Formula	Space group	Method	Electron DOS mass m_de [m_e]	Effective DOS N_c (T = 300 K) [cm^-3]	Energy separation to the next conduction band [eV]	Effective mass of holes [m_e]	m*_DOS,h [m_e]	N_v at room temperature [cm^-3]
KAgS (potassium silver sulfide)	#62	r²SCAN+rVV10	1.2	3.2e+19	0.14	1.1	5.1	2.9e+20